Computed values

compound & case & functional & remark & binding energy (positive if bound) relative to interstitial H 7.0 Å into the Si (Fermi level at the VBM of Si) [eV] & binding energy (positive if bound) relative to interstitial H 7.0 Å into the Si (Fermi level at mid-gap of Si) [eV] & binding energy (positive if bound) relative to interstitial H 7.0 Å into the Si (Fermi level at the CBM of Si) [eV] \\
\hline
SiO$_2$ layer on Si(001) (model no. 2) & Si dangling bond (backed by three Si, a centre of the Pb family) with added H near the interface, Si side of interface 1, d = 1.1 Å & r²SCAN & one site in one model; a lower structure may be missing; the same calculation in HSE06 missed its lab check & 2.05 & 2.43 & 2.35 \\